surface obtained by adding 13.3 O atoms per nm² to bare Al(110), recoil ejection of O from the surface, topmost O, bonded to 2 Al atoms of the slab, initial velocity along the outward normal, 0.90 nm² supercell, T = 0 K by r²SCAN → mean O–Al anchoring bond length, pre-kick 1.70 Å, pre-recoil Bader charge Q$_{B}$ of the O that receives the kick -1.62 e, average QTAIM charge of the Al atoms directly bonded to it before the impulse 2.47 e